Computed values

With r2SCAN, we obtain for BaSr (P63/mmc) a Fermi-level DOS projected onto Ba 5d orbitals (per eV per Ba atom) of 0.84 and a Fermi-level DOS projected onto Sr 4d orbitals (per eV per Sr atom) of 0.50.

With r2SCAN, we obtain for Ti2CoNi (Amm2) a Fermi-level DOS projected onto Ti 3d orbitals (per eV per Ti atom) of 0.98, a Fermi-level DOS projected onto Co 3d orbitals (per eV per Co atom) of 0.39 and a Fermi-level DOS projected onto Ni 3d orbitals (per eV per Ni atom) of 0.29.

Calculations on Hf3S4 (Cmmm) with r2SCAN yield a Fermi-level DOS projected onto Hf 5d orbitals (per eV per Hf atom) of 0.75 and a Fermi-level DOS projected onto S 3p orbitals (per eV per S atom) of 0.084.

Calculations on V4GeSiN2 (P-6m2) with r2SCAN yield a Fermi-level DOS projected onto V 3d orbitals (per eV per V atom) of 0.82, a Fermi-level DOS projected onto Ge 4s orbitals (per eV per Ge atom) of 0.015, a Fermi-level DOS projected onto Ge 4p orbitals (per eV per Ge atom) of 0.13, a Fermi-level DOS projected onto Si 3p orbitals (per eV per Si atom) of 0.15 and a Fermi-level DOS projected onto N 2p orbitals (per eV per N atom) of 0.056.